Simulation summary

compound & space group & theory & remark & result \\
\hline
LuOs2 & Fd-3m & r2SCAN meta-GGA & - & bulk modulus K 238 GPa \\
hexagonal SmCd$_{3}$ & #194 & DFT (PBEsol) & - & crystal density 8.63 g cm⁻³; total DOS at the Fermi energy 0.87 per eV per atom \\
trigonal BiHg$_{3}$Br$_{3}$ & #157 & r2SCAN+D4 & - & heat of formation -0.42 eV/atom \\
hexagonal CePt$_{4}$Al$_{4}$ & #194 & r2SCAN meta-GGA & the magnetic order is undecided & net magnetization 0.00 μB/atom \\